First-principles data

At the HISS level, NaAuO2 (sodium aurate) in Cmcm shows a calculated band gap of 3.85 eV.
According to r2SCAN meta-GGA, Cu2MgSiS4(100) surface in I-42m (t_film = 10.8 Å) has a calculated band gap of 1.40 eV. In the lab, bulk Cu2MgSiS4 (orthorhombic, Pmn21) shows a band gap of 3.2 eV.
At the HSE12s level, VCs2Cl4Br2(101) surface in I4/mmm (t_film = 11.9 Å) shows a calculated band gap of 2.26 eV.
According to rev-vdW-DF2, LiRhS2 in P-3m1 has a calculated band gap of 0.79 eV.